Simulation summary

Task: estimate the HISS+SOC result for a two-dimensional crystal of monoclinic PbGeI4 in C2/m (1 monolayer).
Answer: electron affinity 4.04 eV

Q: What does DFT-PBEsol give for monoclinic SrAsH (110) in P21/m (9.5 Å thin film)?
A: The electron affinity is 2.88 eV.

Task: estimate the DFT-r2SCAN result for a (100)-oriented surface of monoclinic Bi2Se3 (bismuth triselenide) in P21/m (14.4 Å thin film).
Answer: electron affinity 4.47 eV

Q: What does HSE06@PBE give for a two-dimensional crystal of monoclinic HfSn2S6 in C2/m (1 monolayer)?
A: The electron affinity is 5.27 eV.

Q: What does PBEsol+D3 give for monoclinic CsAlSe2 (100) in C2/c (10.6 Å thin film)?
A: The electron affinity is 2.02 eV.

Task: estimate the r2SCAN+D3(BJ) result for a two-dimensional crystal of monoclinic At2Br in C2 (3-layer stack).
Answer: electron affinity 5.09 eV

Q: What does WC give for the (11-20) surface of Cd2HgS3 in P3m1 (8.3 Å film)?
A: The electron affinity is 4.60 eV.

Task: estimate the vdW-DF3-opt2 result for the (010) surface of CdHgS2 in Pmc21 (7.2 Å film).
Answer: electron affinity 5.01 eV

Q: What does HSE12 give for the (110) surface of Sc2InAlN4 in P4/mmm (8.9 Å film)?
A: The electron affinity is 2.75 eV.

Task: estimate the DFT-r2SCAN result for the (010) surface of KHO in P21/c (5.9 Å film).
Answer: electron affinity 0.54 eV

Q: What does DFT-r2SCAN give for tetragonal ordered In0.2Ga0.8As0.4Sb0.6 (100) in I-4m2 (6.4 Å thin film)?
A: The electron affinity is 4.62 eV.

Q: What does MVS give for rhombohedral RbAgF2 (11-20) in R-3m (12.3 Å thin film)?
A: The electron affinity is 1.97 eV.

Q: What does DFT (LDA) give for a (11-20) surface slab of ordered Mg0.25Cd0.5Hg0.25Te (roughly 9 Å in thickness, outermost Te sites occupied by S)?
A: The electron affinity is 4.86 eV.

Task: estimate the DFT-PBEsol result for orthorhombic TeSe (001) in P212121 (16.8 Å thin film).
Answer: electron affinity 4.18 eV

Task: estimate the vdW-DF-C09 result for a two-dimensional crystal of trigonal AlSCl in P3m1 (2-layer stack) (remark: doubtful).
Answer: electron affinity 5.50 eV

Q: What does DFT-HSE06 give for double perovskite MgLa2IrO6 (010) (8.4 Å thin film)?
A: The electron affinity is 3.85 eV.

Task: estimate the HISS result for tetragonal ScCuOS (101) in P4/nmm (9.9 Å thin film).
Answer: electron affinity 2.82 eV

Task: estimate the DFT-PBEsol result for monoclinic KSnH (010) in P21/m (13.7 Å thin film).
Answer: electron affinity 2.55 eV

Q: What does DFT-PBEsol give for trigonal In2GaPSb2 (11-20) in P3m1 (6.5 Å thin film)?
A: The electron affinity is 4.58 eV.

Q: What does DFT-HSE06 give for orthorhombic ordered In0.2Ga0.2Al0.6P (010) in Imm2 (7.8 Å thin film)?
A: The electron affinity is 4.03 eV.

Q: What does DFT-PBEsol give for monoclinic PbCuF4 (100) in C2/m (11.7 Å thin film)?
A: The electron affinity is 6.05 eV.

Q: What does DFT-r2SCAN give for the (010) surface of SrCa2Te3 in Immm (9.6 Å film)?
A: The electron affinity is 2.55 eV.

Task: estimate the HISS result for the (11-20) surface of Mg2Cd3S5 in R-3m (3.8 Å film).
Answer: electron affinity 3.71 eV

Q: What does DFT-PBEsol give for monoclinic ordered MgGe0.5Si0.5O3 (010) in P21/c (5.0 Å thin film)?
A: The electron affinity is 3.39 eV.

Q: What does mBEEF give for orthorhombic In2GaP2Sb (010) in Imm2 (12.5 Å thin film)?
A: The electron affinity is 3.93 eV.

Task: estimate the DFT-r2SCAN result for orthorhombic MgZn2S2Se (100) in Imm2 (11.7 Å thin film).
Answer: electron affinity 3.32 eV

Task: estimate the HISS result for a two-dimensional crystal of rhombohedral SrMgBiI in R-3m (1 monolayer).
Answer: electron affinity 3.40 eV

Task: estimate the DFT-r2SCAN result for the (100) surface of K2CaSn2S4 in C2/m (19.5 Å film).
Answer: electron affinity 2.83 eV

Task: estimate the SG4 result for trigonal CaMg5As4 (11-20) in P-3m1 (6.4 Å thin film).
Answer: electron affinity 3.83 eV

Task: estimate the DFT-HSE06 result for monoclinic Zn3SeTe2 (010) in Cc (6.3 Å thin film).
Answer: electron affinity 3.30 eV

Task: estimate the DFT-r2SCAN result for tetragonal BeZn3Se4 (100) in I-42m (5.5 Å thin film).
Answer: electron affinity 4.91 eV

Task: estimate the HISS+SOC result for orthorhombic ZrTaN3 (001) in Pnma (12.0 Å thin film).
Answer: electron affinity 4.57 eV